With r2SCAN, we obtain for defect complex of an oxygen vacancy and an added chlorine atom near the a-SiO2/a-InGaZnO4 heterointerface (model 2) (d_int = 5.7 Å (in a-SiO2, from interface #1)) (remark: one site in one model; one charge is only metastable; the same calculation in HSE06 missed its lab check) a transition level above valence band of amorphous InGaZnO4 (+1/0) of 2.81 eV.